Calculated properties

WC run on BiC3LuN6 [R3] finished: calculated energy gap = 2.85 eV
HSE06 run on LuCuSSe [C2/m], on the lattice of ScCuSSe finished: calculated energy gap = 1.91 eV
PBEsol run on I5TlZn2 [C2] finished: calculated energy gap = 2.87 eV
evGW0@PBEsol run on BaO8Sr3 [Fmmm], -2% axial strain in the [001] direction finished: calculated energy gap = 5.24 eV
PBEsol+DMFT run on Co3Ni4 [I4/mmm] finished: calculated energy gap = 0.00 eV
HISS run on InNi3S2Sn [R-3m], +1.5% isotropic strain within the (0001) plane finished: calculated energy gap = 0.00 eV
HSE06 run on HgS5SeZn5 [P3m1], -1.6% axial strain in the [0001] direction finished: calculated energy gap = 2.15 eV
HISS run on Sr2InBi5 [Cmmm], +4.5% shear strain between [100] and [010] (remark: doubtful: it relaxed to a cell whose proportions differ from the given one's by over 8%) finished: calculated energy gap = 0.00 eV
HSE06 run on Ti3FeTe6 [R-3] finished: calculated energy gap = 0.00 eV
r²SCAN+D3(BJ) run on Na3PTe4 [Pmn21] finished: calculated energy gap = 1.18 eV
HSEsol run on Al2Cu4NiTi [Pmmm], -1% isotropic strain within the (010) plane finished: calculated energy gap = 0.00 eV
AM05 run on Co5Nb [Cmmm], ferromagnetically ordered finished: calculated energy gap = 0.00 eV
HSE06 run on O3Y4 [I4/mmm] finished: calculated energy gap = 0.00 eV
ωB97X run on FeHf2PtSb2 [I-42d], +2.4% isotropic strain within the (001) plane finished: calculated energy gap = 5.27 eV
MS2 run on Ge2Ni7V [I4/mmm] finished: calculated energy gap = 0.00 eV
HSE06 run on NiPt4RuSi4 [Amm2], constrained to the RuPt4NiGe4 lattice finished: calculated energy gap = 0.00 eV
r²SCAN+D3(BJ) run on C8H12P4 [P-1], at 1.5 GPa finished: calculated energy gap = 2.09 eV
HSE06 run on AlGa2Pt2Sc [P-3m1], constrained to the MgScPt2Ga2 lattice finished: calculated energy gap = 0.00 eV
HSE06 run on Al6NbTa [Cmmm] finished: calculated energy gap = 0.00 eV
optB88-vdW run on AlPb3Pd2 [Fmm2], constrained to the Pd2InPb3 lattice finished: calculated energy gap = 0.00 eV
HISS run on Zr3TaCr8 [R3m] finished: calculated energy gap = 0.00 eV
vdW-DF3-opt2 run on BaSiZn2 [P63/mmc] finished: calculated energy gap = 0.00 eV
GW (G₀W₀@PBE) run on CaSe2 [C2/c] finished: calculated energy gap = 1.48 eV
HSE06+D3(BJ) run on AsPTe3 [C2/m] finished: calculated energy gap = 0.20 eV
HSE06 run on CTi [P-6m2], constrained to the WC lattice finished: calculated energy gap = 0.00 eV
HSE06 run on AlAu5Zn4 [P4/mmm], constrained to the Pd5Zn4Al lattice finished: calculated energy gap = 0.00 eV
AM05 run on Au7Cu [Cmmm] finished: calculated energy gap = 0.00 eV
HSE06 run on Mg2Pb3S3Se2 [Imm2], at 8 GPa finished: calculated energy gap = 0.69 eV
SG4 run on Al2Ba3In4 [C2/m] finished: calculated energy gap = 0.00 eV
HSE06 run on Pb5SSeTe3 [R3m] finished: calculated energy gap = 1.10 eV
rVV10 run on Mo3S7SeV [P3m1] finished: calculated energy gap = 0.00 eV
HSEsol run on AlAsO4 [C2221], -2% biaxial strain in the (001) plane finished: calculated energy gap = 6.16 eV